Calculations on MgPd4Y3 (#123) with r²SCAN yield a density of states within about 0.4 eV of the Fermi energy of 0.490 states/eV per atom. With r²SCAN, we obtain for Pt substituting for Ni in BaNiSnGe2 (I4mm) (1 in 5) a density of states within about 0.4 eV of the Fermi energy of 0.375 states/eV per atom. Calculations on a neutral C vacancy in CrCo2GaC (P4/mmm) (30-atom cell) with r²SCAN yield a density of states within about 0.4 eV of the Fermi energy of 0.565 states/eV per atom, a spin polarization near the Fermi level of -30.03 %, a total spin moment per cell of 24.44 Bohr magnetons and a maximum spin magnetic moment on a single atom of 2.265 Bohr magnetons. Calculations on a V_{Ba}× center (20-fold site) in Ba3Cu2Pt7 (#166) (supercell of 36 atoms) with HSE yield a density of states within about 0.4 eV of the Fermi energy of 0.298 states/eV per atom. Calculations on Bi5Fe2O12 (#2) with r²SCAN+rVV10 (remark: not the ground state; doubtful: the run may have ended in a false, metastable or unconverged electronic or spin state) yield a density of states within about 0.4 eV of the Fermi energy of 0.192 states/eV per atom, a spin polarization near the Fermi level of 13.26 % and a maximum spin magnetic moment on a single atom of 2.852 Bohr magnetons. Calculations on GePd3Sr2 (#166) with MVS yield a density of states within about 0.4 eV of the Fermi energy of 0.399 states/eV per atom. With r²SCAN, we obtain for GaMg2O6Pt (#146) a density of states within about 0.4 eV of the Fermi energy of 0.439 states/eV per atom. With r²SCAN, we obtain for CrGa3Rh4 (#166) a density of states within about 0.4 eV of the Fermi energy of 0.426 states/eV per atom, a spin polarization near the Fermi level of 57.42 % and a maximum spin magnetic moment on a single atom of 3.180 Bohr magnetons. With HSE, we obtain for a Bi_{Nb} center (site 1 of 2) in MoNb2S8Zr (#156) (1 of 6 replaced) a density of states within about 0.4 eV of the Fermi energy of 0.236 states/eV per atom, a spin polarization near the Fermi level of -15.84 % and a maximum spin magnetic moment on a single atom of 0.661 Bohr magnetons. With N12, we obtain for a Na_{Ca} center in AuCa2Pd (#123) (1 of 16 replaced) a density of states within about 0.4 eV of the Fermi energy of 0.436 states/eV per atom. Calculations on a neutral Sn-on-Au antisite (9-fold site) in BaAu2AlSn (P4/nmm) (30-atom cell) with r²SCAN+SOC (remark: doubtful: a label or description may not fit the structure that was computed) yield a density of states within about 0.4 eV of the Fermi energy of 0.459 states/eV per atom. Calculations on A15 AuNb3 with vdW-DF3-opt1 yield a density of states within about 0.4 eV of the Fermi energy of 1.183 states/eV per atom. Calculations on In substituting for Mo (next to 3 S and 3 Se) in Mo2V2S5Se3 (P1) (1 in 4) with rVV10 yield a density of states within about 0.4 eV of the Fermi energy of 0.627 states/eV per atom, a spin polarization near the Fermi level of 6.46 % and a maximum spin magnetic moment on a single atom of 0.521 Bohr magnetons. Calculations on a Rh_{Ti}× center in Co4RhTi (#216) (supercell of 24 atoms) with GGA-PBEsol (remark: doubtful) yield a density of states within about 0.4 eV of the Fermi energy of 1.273 states/eV per atom, a spin polarization near the Fermi level of -53.21 %, a total spin moment per cell of 27.07 Bohr magnetons and a maximum spin magnetic moment on a single atom of 1.656 Bohr magnetons. With vdW-DF-C09, we obtain for a Hf_{Y} center (next to 12 Ir, 1 Y and 3 Zr) in Ir8Y3Zr (#8) (1 of 9 replaced) a density of states within about 0.4 eV of the Fermi energy of 0.739 states/eV per atom. Calculations on a Se_{Ga}× center in GaIn2SeTe2 (#107) (supercell of 30 atoms) with HSE yield a density of states within about 0.4 eV of the Fermi energy of 0.354 states/eV per atom. With r²SCAN, we obtain for a V_{Ti}× center in Ga2PtRhTi2 (#187) (supercell of 36 atoms) a density of states within about 0.4 eV of the Fermi energy of 0.626 states/eV per atom. Calculations on a Sn_{Au} center in Au2Nb (#191) (1 of 18 replaced) with HISS yield a density of states within about 0.4 eV of the Fermi energy of 0.356 states/eV per atom. Calculations on a Sr_{La} center in La2Mg (#139) (1 of 18 replaced) with r²SCAN yield a density of states within about 0.4 eV of the Fermi energy of 1.171 states/eV per atom. With optB88-vdW, we obtain for Mn5Si3-type Si3Y5 a density of states within about 0.4 eV of the Fermi energy of 0.655 states/eV per atom. Calculations on Cu2MnTi6V6 (#69) with HISS yield a density of states within about 0.4 eV of the Fermi energy of 0.798 states/eV per atom. Calculations on a C_{i}× center in La2P2Pd5 (#123) (supercell of 36 atoms) with SCAN+rVV10 yield a density of states within about 0.4 eV of the Fermi energy of 0.324 states/eV per atom. Calculations on BiCu3Te4 (#42) with mBEEF yield a density of states within about 0.4 eV of the Fermi energy of 0.521 states/eV per atom. With vdW-DF3-opt1, we obtain for Sb substituting for Si in Ti3C2Si (P63/mmc) (1 in 8) a density of states within about 0.4 eV of the Fermi energy of 0.320 states/eV per atom.